Computed values

## dissociation of adsorbed Ru(CH$_{3}$NC(CH$_{2}$)NCH$_{3}$) into Ru* and CH$_{3}$NC(CH$_{2}$)NCH$_{3}$* on Ru(10$\bar{1}$1)
harmonic transition-state theory on optB88-vdW//rev-vdW-DF2 results
remark: the same calculation in rev-vdW-DF2 missed its lab check on barriers
lg(k$_{fwd}$/s⁻¹) at 200 °C: 4.8
lg(k$_{fwd}$/s⁻¹) at 300 °C: 6.3
lg(k$_{fwd}$/s⁻¹) at 400 °C: 7.3
lg(k$_{rev}$/s⁻¹) at 300 °C, site-normalised, unit coverages: 5.3